Pd at the bcc Mo Σ5 (210)[001] symmetric tilt GB (one solute atom per 0.89 nm²) was studied in r²SCAN (remark: this method missed its lab check), where its ΔE_seg for the most stable segregation site, bulk Mo substitutional reference (negative = attractive) equals -1.07 eV.